Compound	Space group	Case	Method	Average outward displacement of the defect's nearest neighbors [angstrom]	Greatest distance moved by any host atom [angstrom]
ZnTe	P-3m1	neutral Zn-on-Te antisite, 36-atom cell	r2SCAN+D3(BJ)	0.298	1.552
Mg2PbSnSe4	Pmm2	neutral Sn-on-Mg antisite (site 1 of 2), 32-atom cell	HSE06	0.133	0.172
SnGe6Si9	Pm	neutral Sn-on-Si antisite (site 2 of 9), 32-atom cell	r2SCAN	0.144	0.176
Sn<sub>3</sub>PtS<sub>4</sub>Se<sub>4</sub>	Pm	neutral Sn vacancy (VSn) (next to 2 S and 4 Se), 24 atoms/cell	r2SCAN+D3(BJ)	-0.323	1.042
La<sub>8</sub>Sb<sub>5</sub>Te	I-4	neutral Sb vacancy (VSb) (site 1 of 2), 28 atoms/cell	r2SCAN	0.023	0.076
BaHSI	P6<sub>3</sub>mc	neutral S vacancy (VS), 32 atoms/cell	HSE06	-1.700	1.700
TiNb<sub>5</sub>Al<sub>2</sub>C<sub>4</sub>	P-3m1	neutral Ti on the Al site (TiAl), 48 atoms/cell	r2SCAN	0.017	0.055
WIr<sub>2</sub>Rh	Amm2	neutral W vacancy (VW) (site 2 of 2), 32 atoms/cell	r2SCAN	0.003	0.040
Ca<sub>3</sub>Au<sub>2</sub>Zn<sub>9</sub>	C2/m	neutral Au on the Ca site (AuCa) (next to 2 Au and 14 Zn), 28 atoms/cell	r2SCAN	-0.034	0.165
CaLaAgSe<sub>3</sub>	P2<sub>1</sub>/m	neutral Ag vacancy (VAg), 24 atoms/cell	r2SCAN	-0.112	0.313
Eu<sub>2</sub>Ag<sub>2</sub>PAs	P-6m2	neutral P on the As site (PAs), 24 atoms/cell	PBEsol	-0.069	0.069
Sn<sub>2</sub>Sb<sub>2</sub>Te<sub>5</sub>	P-3m1	neutral Te vacancy (VTe) (next to 3 Sb), 36 atoms/cell	r2SCAN+rVV10	-0.135	0.135